First-principles data

formula & case & theory & remark & mean energy of the minority-spin Ta d level in the conduction band (above the valence band edge) [eV] & bottom of the minority-spin Ta d level in the conduction band (above the valence band edge) [eV] & top of the minority-spin Ta d level in the conduction band (above the valence band edge) [eV] & electron filling of the minority-spin tantalum d level within the conduction band [%] & share on Ta of the minority-spin Ta d level in the conduction band [%] \\
\hline
InGaZnO4 (R3m) with Ta on 25% of the In sites (3.1×10²¹ cm⁻³) & crystal with Ga and Zn in separate layers, periodic array of neutral dopants, at the undoped r2SCAN lattice, no spin-orbit coupling & LAK on r²SCAN geometries & not checked against measurements & 4.95 & 4.12 & 6.07 & 0.0 & 53 \\
β-Ga2O3 (C2/m) with Ta on 2.5% of the Ga sites (9.5×10²⁰ cm⁻³) & periodic array of neutral dopants, site beside 6 O, at the undoped r2SCAN lattice, no spin-orbit coupling & r2SCAN & not checked against measurements & 5.15 & 4.93 & 5.43 & 0.0 & 64 \\
Ta-doped β-Ga$_2$O$_3$ (C2/m, 1.67% of Ga sites substituted, 6.3×10²⁰ cm⁻³) & neutral dopant in a periodic supercell, site coordinated by 6 O, undoped r2SCAN lattice parameters, without SOC & r2SCAN & not checked against measurements & 5.09 & 4.87 & 5.39 & 0.0 & 61 \\
beta-Ga$_2$O$_3$ (C2/m) containing 1.6×10²¹ tantalum atoms per cubic centimeter in place of 4.17% of its gallium atoms & neutral dopant in a periodic supercell, site coordinated by 6 O, undoped r2SCAN lattice parameters, without SOC & LAK on r²SCAN geometries & not checked against measurements & 5.56 & 5.25 & 5.91 & 0.0 & 64 \\